Computed values

crystal & symmetry & functional & remark & energy of mixing ΔE$_{mix}$ (reference states: Y$_{2}$ZrP$_{3}$ and Y$_{2}$HfP$_{3}$, both in space group I4/mmm) [meV/atom] \\
\hline
ordered Y$_{2}$Hf$_{0.5}$Zr$_{0.5}$P$_{3}$ & Cmmm & rSCAN & doubtful: it includes the strain energy of another functional's geometry & -0.123 \\